ωB97M-V//ωB97X-D3(BJ) predicts that the NbBr4 + CH3Br abstraction channel of the gas-phase NbBr5 + CH3 reaction (remark: this method missed its lab check on transition metals' reaction enthalpies) has a reaction enthalpy at 298 K of -111.2 kJ/mol, a Gibbs energy of reaction at 100 °C and 1 bar of -118.9 kJ/mol, a Gibbs energy of reaction at 200 °C and 1 bar of -120.2 kJ/mol, a Gibbs energy of reaction at 300 °C and 1 bar of -121.1 kJ/mol and a Gibbs energy of reaction at 400 °C and 1 bar of -121.8 kJ/mol. rev-vdW-DF2 predicts that Al(acac)3(s) (molecular solid, P21/c, 4 f.u. per primitive cell) (remark: this method missed its lab check on differences between like compounds) has a change in zero-point energy on sublimation of -6.6 kJ/mol. HSE06-D3(BJ)//r2SCAN+rVV10 predicts that the reaction Ba* + 2 F* + CH4(g) → Ba vacancy + BaF(CH3)(g) + HF(g) at a top Ba atom (originally bonded to 7 F) on BaF2(111) (1.48 nm² cell) (remark: r2SCAN+rVV10 missed its lab check on which materials etch) has an overall reaction energy per atom removed of 8.66 eV. rev-vdW-DF2 predicts that RuO3(OH)/Ru(0001) (remark: some starts fell apart, so it may be short-lived) has a net Bader charge on the adsorbate of -2.02 e, a work function change on adsorption (one adsorbate per 1.02 nm²) of -0.07 eV and a highest harmonic wavenumber of the adsorbate of 3488 cm-1. harmonic transition-state theory on RPBE//rev-vdW-DF2 gives Mo(NH2)Br* → Mo(NH2)* + Br* on the Mo/N-terminated β-Mo2N(001) surface (remark: the program warned about an electronic state) a log10 of the forward rate constant in s⁻¹ (200 °C) of 5.7, a log10 of the forward rate constant in s⁻¹ (300 °C) of 6.9 and a log10 of the forward rate constant in s⁻¹ (400 °C) of 7.8. r2SCAN+rVV10 gives a suspended 6-cation-layer-thick TiO2 membrane cut parallel to the (112) plane of anatase (I41/amd) (1 O adsorbed as peroxide per 29 Å² cell on each surface) (remark: not checked against measurements) a spacing between cation layers 1 and 2 (counted from the surface, mean of both faces) of 2.272 Å, a spacing between cation layers 2 and 3 (counted from the surface, mean of both faces) of 2.330 Å and a spacing between cation layers 3 and 4 (counted from the surface, mean of both faces) of 2.312 Å. r2SCAN+rVV10 with HSE06 band edges gives a gadolinium dopant on an indium site (Gd_In) in zinc-blende InAs (F-43m) (at the chemical-potential limit giving the lowest formation energy, Δμ(Gd) = -3.64 eV, Δμ(In) = -0.72 eV (elemental references)) (remark: the guest's 4f shell is frozen; not checked against measurements) a formation energy with Fermi level at valence band top (charge 0) of 1.76 eV and a formation energy with Fermi level in mid gap of 1.76 eV. RPBE on r2SCAN geometries gives slip along [010] on the (101) plane of NiSi (Pnma) (1.36 Å gap between the atomic planes sheared past each other, unit cell with b < a < c) (remark: not checked against measurements) a unstable stacking fault energy (relaxed only along the normal) of 1362 mJ/m². BEEF-vdW on rev-vdW-DF2 geometries gives an ordered monolayer of the amine C6H7N (R-NH2 → RNH2*, R = phenyl) on Mo(110) (clean surface) (surface density 4.77 molecules per nm², 2 in each cell) (remark: this kind of calculation missed its lab check; such changes were mostly too negative) a change in work function on coating of -2.11 eV. DD-r2SCAN predicts that Pt on Si's site next to interstitial Na in diamond cubic Si (Fd-3m) (net spin 1 μB at charge +2 and 0 μB at charge +1) (remark: the spin is unsure; the pair isn't bound at some charges; the carrier changes its orbital on the way; such barriers missed their lab check, and real ones can be far lower) has a classical capture barrier from the configuration-coordinate curves (hole capture at charge +1) of 0.02 eV and a Marcus capture barrier (hole capture at charge +1) of 0.02 eV. r2SCAN meta-GGA predicts that an O atom (neighbours Zn at 1.93 Å (which has 3 O), Zn at 1.97 Å (4 O), Zn at 1.98 Å (3 O), Zn at 2.07 Å (4 O); 6.03 Å from the defect) at an O vacancy holding one H (charge 0; as H on metal; the missing O was bonded to 1 In, 1 Ga and 2 Zn; nearest metals Zn at 1.9 Å, Ga at 2.0 Å, In at 2.1 Å, Zn at 2.3 Å and Zn at 3.4 Å) in amorphous In-Ga-Zn oxide (In:Ga:Zn = 1:1:2) (remark: a learned potential made the glass; it may ionize in a larger cell; this form is never the stable one in HSE06) has a net s spin on the atom (in its PAW sphere) of 0.006 electrons and a net p spin on the atom (in its PAW sphere) of 0.039 electrons. transition-state theory on optB88-vdW//r2SCAN+rVV10 predicts that the reaction [C2H5O]* + MoO2Cl2 → Cl* + [C2H5O]MoO2Cl at a full inhibitor layer of ethanol (bound by EtOH + OH* → C2H5O* + H2O; 4.7 per nm²), less one molecule per cell, on a-Ta2O5 with an OH site density of 4.7 sites/nm² (in-plane cell area 1.27 nm², pressure of the gas 10 Pa) (remark: not checked against measurements; no saddle was found; one patch of a glass that a learned potential made; the products lie above the transition state; the slab has a lower form; with estimated vibrations) has a log10 of the reaction probability per collision (400 °C) of -0.4. HSE06 on r2SCAN geometries gives an O atom (bonded to 3 Ga; 3.69 Å from the defect) at an O vacancy (charge +2; the missing O was bonded to 2 Ga and 2 Zn; nearest metals Ga at 2.2 Å, Ga at 2.4 Å, Zn at 2.5 Å, Zn at 2.7 Å and Ga at 3.0 Å) in amorphous Ga-Zn oxide (Ga:Zn = 5:1) (remark: such values missed their lab check; a learned potential made the glass; includes a lasting rearrangement of the glass) a quadrupole coupling C_Q of ¹⁷O of -4.63 MHz. LAK on r2SCAN geometries predicts that an O atom (neighbours Ga at 1.86 Å (which has 4 O), Ga at 1.91 Å (4 O), In at 2.30 Å (5 O); 3.17 Å from the defect) at an O vacancy (charge +1; the missing O was bonded to 1 In and 2 Zn; nearest metals Zn at 2.1 Å, Zn at 2.2 Å, In at 2.2 Å, Zn at 3.5 Å and In at 5.0 Å) in amorphous InGaZnO4 with a low mass density of 5.24 g cm⁻³ (remark: not checked against measurements; a learned potential made the glass; this form is never the stable one in HSE06) has an isotropic ¹⁷O hyperfine coupling of -52.0 MHz, a principal ¹⁷O hyperfine value (smallest in size) of -45.5 MHz, a principal ¹⁷O hyperfine value (middle in size) of -45.6 MHz and a principal ¹⁷O hyperfine value (largest in size) of -64.9 MHz. HSE06 hybrid DFT predicts that O_As defect near the interface between Al2O3 and As-terminated In0.5Ga0.5As(001) (4.4 Å inside the In0.5Ga0.5As from interface 1, where its top As-terminated (001) surface meets Al2O3) (remark: one site in one model; one charge is only metastable; this method missed its lab check) has a transition level above valence band of In0.5Ga0.5As (+1/0) of 0.68 eV. GGA-PBEsol gives the band of the Si-Si stretch of SiH3 bonded to Si (mixed with the motion of the slab's own bonds; one mode per cell) at the reacting site after the step SiH4(g) → SiH3* + H* (at the two atoms of one dimer (bare Si and bare Si)) on clean Si0.5Ge0.5(001)-2×1 (cell area 2.5 nm²) (remark: the product may have lower forms) a mean length of the stretching bonds of 2.336 Å. optB88-vdW//PBE0-D3(BJ) gives the gas-phase reaction SiH3N(CH3)2 → SiH3NCH3 + CH3 (remark: not checked against measurements) a reaction enthalpy at 298 K of 337.5 kJ/mol. LAK gives hexagonal Ni2Si (r2SCAN-optimized geometry) (remark: the lattice has imaginary phonons at 295 K in one or more functionals) a mean Fermi velocity of 5.18 ×10⁵ m/s. ωB97M-V//ωB97X-D3(BJ) gives Cl atom loss from gas-phase ZrCl3(OSiH3)⁻ to give ZrCl2(OSiH3)⁻ (remark: not checked against measurements) a dissociation energy at 0 K of 5.10 eV. RPBE on r2SCAN geometries predicts that cobalt diffusing by the vacancy mechanism in TiSi2 (Fddd) (substitutional on the Ti site, paired with a Ti vacancy, a < b < c setting, chemical potentials limited by the elemental phases or spontaneous vacancy formation, competing compounds neglected) (remark: the same calculation in r2SCAN missed its lab check; a structure wasn't relaxed in its final electronic state; an upper bound; diffusion in real samples may be far faster) has an activation energy of diffusion with equilibrium vacancies (Ti-rich) of 7.31 eV and an activation energy of diffusion with equilibrium vacancies (Si-rich) of 5.77 eV. harmonic transition-state theory on r2SCAN+rVV10//rev-vdW-DF2 predicts that the reaction cyclo[C(CH2CH3)CH2CH2CHCH]* → EtCpH* + H* on Ir(111) (EtCpH: 1-ethylcyclopentadiene) (remark: the same calculation in rev-vdW-DF2 missed its lab check on barriers) has a log10 of the forward rate constant in s⁻¹ (200 °C) of 10.4, a log10 of the forward rate constant in s⁻¹ (300 °C) of 10.8, a log10 of the forward rate constant in s⁻¹ (400 °C) of 11.1 and a log10 of the backward rate constant in s⁻¹ (300 °C, per site at unit coverages) of 5.6. one-shot HSE06 on r2SCAN+rVV10 orbitals and geometries predicts that an isolated slab with 8 metal-atom layers built from bulk non-polar Pbcn ZrO2 in the (011) orientation (hkl in the 5.0 × 5.6 × 5.2 Å cell setting, 2 H2O/38 Å² adsorbed on each face) (remark: the same calculation in r2SCAN+rVV10 missed its lab check; the Pbcn crystal isn't quite a minimum; it may have no barrier to the lower form; rough, as the bare film leaves this phase; only metastable) has an energy change from the bare film (per H2O taken up, negative if favorable) of -1.396 eV. r2SCAN+rVV10 gives antipolar orthorhombic Pbca ZrO2 with cation fractions of 6.25% gadolinium and 6.25% tantalum (zero pressure, one Zr28Gd2Ta2O64 SQS) an effective coordination number of O of 3.4 and a mean bond length of O of 2.145 Å. r2SCAN meta-GGA gives the Al vacancy on Al/Cu-terminated D513 Cu2Al3(11-20) (ideal cut) (remark: not checked against measurements; this ideal face wouldn't be stable in equilibrium) a Vineyard attempt frequency (along [001]) of 7.9 THz and a magnitude of the saddle's imaginary frequency (along [001]) of 2.3 THz. r2SCAN with HSE06 band edges gives interstitial Co in beta-Ga2O3 (C2/m) (remark: a lower state may be missing; less sure for a partly filled d or f shell; an unsure finite-size correction; the carriers may be the host's own; a charge may not be stable; the host's gap may be too narrow) a transition level above valence band (+4/+3) of 0.81 eV and a transition level below conduction band (+4/+3) of 3.39 eV. r2SCAN+rVV10//rev-vdW-DF2 predicts that Ta(CH3O)3(NH2)* → Ta(CH3O)3* + NH2* on the N-terminated ε-TaN(10-11) surface (remark: this method puts whole depositions too far uphill) has a reaction energy (each species adsorbed separately) of -0.21 eV. r2SCAN meta-GGA predicts that Pca2₁ ZrO2 with La on 6.25% and Ta on 6.25% of the cation sites ((001) film, in-plane biaxial strain -2%, a single quasi-random Zr28La2Ta2O64 configuration) (remark: not checked against measurements) has a mean static permittivity (at fixed strain) of 26.2, a static permittivity normal to the film (at fixed strain) of 29.4, a mean optical permittivity of 5.06, a static permittivity along the long axis a (at fixed strain) of 21.9, a static permittivity along b (at fixed strain) of 27.3 and a static permittivity along the polar axis c (at fixed strain) of 29.4. PW6B95-D3(BJ)//ωB97X-D3(BJ) predicts that the gas-phase silylation Al(CH3)2Cl + SiH4 → Al(SiH3)(CH3)2 + HCl (remark: not checked against measurements; the saddle lies below the separated products) has an activation enthalpy at 298 K (from separated reactants, singlet path) of 158.7 kJ/mol. r2SCAN meta-GGA gives a Si dangling bond (backed by three O) near the interface of nitrided SiO2 on Si0.75Ge0.25(110) strained to Si (6.1 Å into the amorphous SiO2 from interface 1, Fermi level at the VBM of Si0.75Ge0.25, against H2 molecules) (remark: one site in one model; not checked against measurements) a formation energy from the H-passivated site (charge +1) of 2.05 eV and a formation energy from the H-passivated site (charge 0) of 1.88 eV. r2SCAN ΔSCF on r2SCAN+rVV10 geometries predicts that an N atom (bonded to 3 C) of gaseous ethyldimethylamine (NEtMe2) (isolated-molecule calculation) has a core-level N 1s binding energy (from the vacuum level, calibrated to one measured line) of 404.56 eV, a core-level N 1s binding-energy shift (relative to N bonded to 3 H in gaseous NH3) of -0.96 eV, an initial-state part of the N 1s shift (relative to N bonded to 3 H in gaseous NH3) of 0.40 eV and a final-state (screening) part of the N 1s shift (relative to N bonded to 3 H in gaseous NH3) of -1.36 eV. DD-RSH-CAM gives a gadolinium dopant on a silicon site (Gd_Si) in alpha-Si3N4 (Wyckoff 6c, CN = 4 (N), d_avg = 1.74 Å) (remark: a charge may not be stable; this method missed its lab check; 4f levels left out) a transition level above valence band (+1/-1) of 2.49 eV and a transition level below conduction band (+1/-1) of 4.76 eV. a collision-limit estimate on ωB97M-V//PBE0-D3(BJ) predicts that the gas-phase reaction InF3(NHMe2) → InF3 + HNMe2 (remark: not checked against measurements) has a log10 of an upper bound on the high-pressure rate constant in s⁻¹ (200 °C) of 0.4, a log10 of an upper bound on the high-pressure rate constant in s⁻¹ (300 °C) of 3.4 and a log10 of an upper bound on the high-pressure rate constant in s⁻¹ (400 °C) of 5.6.